{"formula": "Ca3N2", "sg": "C2/m, monoclinic", "xc": "HSE06", "lattice constant a [Å]": 14.94, "lattice constant b [Å]": 3.772, "lattice constant c [Å]": 9.298}
{"formula": "AgCo2GaF8", "sg": "Cmmm, orthorhombic", "case": "Pb_Ag, sublattice concentration 1/4", "xc": "r2SCAN+rVV10", "remark": "not the ground state", "net spin moment of the cell [μB]": 23, "largest spin moment on one atom [μB]": 2.594}
{"formula": "Pb4S2SeTe", "sg": "R-3m, rhombohedral", "xc": "PBEsol", "remark": "doubtful", "hole mass (harmonic mean over directions) [m_e]": 0.103}
{"formula": "Hf4C2AsTe", "sg": "P-6m2, hexagonal", "case": "(11-20)-oriented surface, film thickness 3.4 Å", "xc": "rev-vdW-DF2", "remark": "doubtful: it includes the strain energy of another functional's geometry", "surface energy [J/m²]": 1.65}
{"formula": "MgCd2SSe2", "sg": "Imm2, orthorhombic", "xc": "vdW-DF", "remark": "doubtful", "hole mass (harmonic mean over directions) [m_e]": 0.367}
{"formula": "AlB3As4", "sg": "R3m, rhombohedral", "case": "(11-20)-oriented surface, film thickness 8.7 Å", "xc": "PBEsol", "electron affinity [eV]": 4.69}
{"formula": "FePtNi2", "sg": "I-4m2", "case": "(100) surface, 7.3 Å film", "xc": "PBEsol", "net magnetic moment [μB per atom]": 1.18}
{"formula": "CrP2", "sg": "C2/m, monoclinic", "case": "(100)-oriented surface, film thickness 3.5 Å", "xc": "r2SCAN+rVV10", "density of states within about 0.2 eV of the Fermi level [states/eV per atom]": 0.648}
{"formula": "ordered Sc2Te0.5Se2.5", "sg": "C2, monoclinic", "xc": "r²SCAN", "hole mass (harmonic mean over directions) [m_e]": 0.408, "energy of mixing from Sc2Te3 and Sc2Se3 in the R-3c structure [meV/atom]": 16.45}
{"formula": "HfS2", "case": "2D form", "xc": "r²SCAN", "electron affinity [eV]": 5.04}
{"formula": "Mg2Ir5B2Ge", "sg": "P4/mbm", "xc": "PBEsol", "density of states within about 0.4 eV of the Fermi level [states/eV per atom]": 0.165}
{"formula": "InAlSe3", "case": "neutral Se vacancy (next to 3 Al) in a sheet, 45-atom cell", "xc": "MS1", "calculated widest gap near the Fermi level [eV]": 0.814, "calculated gap between filled and empty levels [eV]": 0.814}